First-principles data

At the HSE06 level, an O vacancy with one extra N atom near the interface between (001)-oriented bixbyite In2O3 and an amorphous Al2O3 overlayer (0.0 Å inside the bixbyite In2O3 layer, measured from interface 1) (remark: one site in one model; includes a wider rearrangement of the stack; this method missed its lab check) shows a transition level above valence band of bixbyite In2O3 (+3/+2) of 1.45 eV, a transition level above valence band of bixbyite In2O3 (+3/0) of 1.52 eV and a transition level above valence band of bixbyite In2O3 (+2/0) of 1.55 eV.